DFT results

Formula & Functional & Remark & Thermochemical threshold energy at 0 K [eV] \\
\hline
reaction NbI3(g) + e⁻ → NbI2⁺(g) + I⁻(g) + e⁻ & B2GP-PLYP-D3(BJ)//ωB97X-D3(BJ) & not checked against measurements & 7.66 \\
the gas-phase dissociative electron attachment e⁻ + PbH2 → PbH + H⁻ & B2GP-PLYP-D3(BJ)//ωB97X-D3(BJ) & not checked against measurements & 1.56 \\